Calculated properties

We ran SCAN+rVV10 on HfWMo2Te8 (C2) (remark: doubtful: the cell and its end members may not have kept one structure) and found that its WMoTe<sub>4</sub>–HfMoTe<sub>4</sub> mixing energy (Cmm2 endmembers as reference) is 21.38 meV atom⁻¹.